First-principles data

SrCaSi [Pnma]
functional: diffusion Monte Carlo on cohesion (with LDA's fixed nodes, against r2SCAN)
change in cohesive energy on going from DFT to diffusion QMC: -0.17 eV/atom

Ba(NH2)I [Pnma]
functional: diffusion Monte Carlo on cohesion (with LDA's fixed nodes, against r2SCAN+rVV10)
change in cohesive energy on going from DFT to diffusion QMC: -0.11 eV/atom

PbFCl-type BaClF
functional: diffusion Monte Carlo on cohesion (with LDA's fixed nodes, against r2SCAN)
change in cohesive energy on going from DFT to diffusion QMC: 0.02 eV/atom

downeyite (SeO2)
functional: diffusion Monte Carlo on cohesion (with LDA's fixed nodes, against r2SCAN+rVV10)
change in cohesive energy on going from DFT to diffusion QMC: -0.25 eV/atom